First-principles data

1. ordered Ga₀.₅Al₀.₅P (P3m1, No. 156), (0001) plane strained biaxially by +1%: GFN1-xTB (tight binding) cell volume per atom 22.3 A^3/atom
2. ordered GaAs₀.₂₅P₀.₇₅ (P4̄3m, No. 215): PBEsol cell volume per atom 20.7 A^3/atom